{"formula": "Sc4TlAl", "sg": "P-6m2", "case": "(11-24) surface", "xc": "PBEsol", "surface formation energy [J/m2]": 1.40}
{"formula": "InAl4Sb5", "sg": "I-4", "case": "(120) surface plane", "xc": "r2SCAN", "surface formation energy [J/m2]": 0.61}